DFT results

According to HSE06 (partly with r2SCAN force constants) + T-matrix and Boltzmann transport, Cl on O's site in bixbyite In2O3 (space group Ia-3) (charge +1, no free-carrier scattering, 1e20 defects/cm³) (remark: the same calculation in r2SCAN missed its lab check on dopants that give free carriers; the defect's scattering is probably a little low) has an average rate of phonon scattering by defects at 0.5 THz of 0.018 ns⁻¹, an average rate of phonon scattering by defects at 1 THz of 0.31 ns⁻¹, an average rate of phonon scattering by defects at 1.5 THz of 2.0 ns⁻¹, an average rate of phonon scattering by defects at 2 THz of 12 ns⁻¹, an average rate of phonon scattering by defects at 3 THz of 50 ns⁻¹ and an average rate of phonon scattering by defects at 4 THz of 47 ns⁻¹.

At the HSE06 (partly with r2SCAN force constants) + T-matrix and Boltzmann transport level, Ta on Al's site in wurtzite AlN (space group P63mc) (neutral, 2 unpaired electrons, 1e20 defects/cm³) (remark: the same calculation in r2SCAN missed its lab check; leaves out scattering by the defect's spin or reorientation) shows an average rate of phonon scattering by defects at 2 THz of 12 ns⁻¹, an average rate of phonon scattering by defects at 3 THz of 480 ns⁻¹, an average rate of phonon scattering by defects at 4 THz of 280 ns⁻¹, an average rate of phonon scattering by defects at 6 THz of 110 ns⁻¹, an average rate of phonon scattering by defects at 8 THz of 100 ns⁻¹ and an average rate of phonon scattering by defects at 12 THz of 100 ns⁻¹.

At the PBEsol (partly with r2SCAN force constants) + T-matrix and Boltzmann transport level, an oxygen-for-nitrogen substitution (O(N)) in β-Si₃N₄ (site: N 2c (3-fold axis), charge state: +1, 1E20 defects/cc, w/o free-carrier scattering) (remark: the same calculation in r2SCAN missed its lab check on dopants that give free carriers; the defect's scattering is probably a little low; this method makes the pure crystal's conductivity far too high) shows an average rate of phonon scattering by defects at 2 THz of 0.032 ns⁻¹, an average rate of phonon scattering by defects at 3 THz of 0.40 ns⁻¹, an average rate of phonon scattering by defects at 4 THz of 0.39 ns⁻¹, an average rate of phonon scattering by defects at 6 THz of 4.8 ns⁻¹, an average rate of phonon scattering by defects at 8 THz of 14 ns⁻¹ and an average rate of phonon scattering by defects at 12 THz of 26 ns⁻¹.

According to HSE06 (partly with r2SCAN force constants) + T-matrix and Boltzmann transport, a ruthenium-for-silicon substitution (Ru(Si)) in 4H-SiC (4H, hexagonal silicon site, neutral charge state, defect density 1e20 cm⁻³) (remark: the same calculation in r2SCAN missed its lab check; from a small supercell, whose images affect the defect strongly) has an average rate of phonon scattering by defects at 2 THz of 0.83 ns⁻¹, an average rate of phonon scattering by defects at 3 THz of 9.2 ns⁻¹, an average rate of phonon scattering by defects at 4 THz of 200 ns⁻¹, an average rate of phonon scattering by defects at 6 THz of 110 ns⁻¹, an average rate of phonon scattering by defects at 8 THz of 65 ns⁻¹ and an average rate of phonon scattering by defects at 12 THz of 76 ns⁻¹.

According to HSE06 (partly with r2SCAN force constants) + T-matrix and Boltzmann transport, a scandium-for-zinc substitution (Sc(Zn)) in wurtzite ZnO (+1 charge state, 1 × 10²⁰ defects per cm³, excluding phonon scattering by free carriers) (remark: the same calculation in r2SCAN missed its lab check on dopants that give free carriers; the defect's scattering is probably a little low; the longest shear waves are probably too slow) has an average rate of phonon scattering by defects at 0.5 THz of 0.034 ns⁻¹ and an average rate of phonon scattering by defects at 1 THz of 0.33 ns⁻¹.

According to r2SCAN + T-matrix and Boltzmann transport, a vacant O lattice site in monoclinic Ga₂O₃ (3-coordinated O site shared by two Ga tetrahedra, net charge +2, phonon–carrier scattering omitted, N_defect = 1×10^20 cm^-3) (remark: this method missed its lab check on dopants that give free carriers; the defect's scattering is probably a little low; a lower structure may have been missed; this charge state may not be the stable one) has an average rate of phonon scattering by defects at 1.5 THz of 3.5 ns⁻¹, an average rate of phonon scattering by defects at 2 THz of 57 ns⁻¹, an average rate of phonon scattering by defects at 3 THz of 68 ns⁻¹, an average rate of phonon scattering by defects at 4 THz of 110 ns⁻¹ and an average rate of phonon scattering by defects at 6 THz of 120 ns⁻¹.

According to HSE06 (partly with r2SCAN force constants) + T-matrix and Boltzmann transport, Zn on Ga's site in wurtzite GaN (space group P63mc) (charge -1, no free-carrier scattering, 1e20 defects/cm³) (remark: the same calculation in r2SCAN missed its lab check on dopants that give free carriers; the defect's scattering is probably a little low) has an average rate of phonon scattering by defects at 1 THz of 0.012 ns⁻¹, an average rate of phonon scattering by defects at 1.5 THz of 0.058 ns⁻¹, an average rate of phonon scattering by defects at 2 THz of 0.18 ns⁻¹, an average rate of phonon scattering by defects at 3 THz of 1.1 ns⁻¹, an average rate of phonon scattering by defects at 4 THz of 8.9 ns⁻¹ and an average rate of phonon scattering by defects at 6 THz of 24 ns⁻¹.

According to r2SCAN + T-matrix and Boltzmann transport, a tin-for-aluminum substitution (Sn(Al)) in zincblende AlAs (space group F-43m) (+1 charge state, 1 × 10²⁰ defects per cm³, excluding phonon scattering by free carriers) (remark: this method missed its lab check on dopants that give free carriers; the defect's scattering is probably a little low) has an average rate of phonon scattering by defects at 0.5 THz of 0.026 ns⁻¹, an average rate of phonon scattering by defects at 1 THz of 0.61 ns⁻¹, an average rate of phonon scattering by defects at 1.5 THz of 6.5 ns⁻¹, an average rate of phonon scattering by defects at 2 THz of 81 ns⁻¹, an average rate of phonon scattering by defects at 3 THz of 54 ns⁻¹ and an average rate of phonon scattering by defects at 4 THz of 34 ns⁻¹.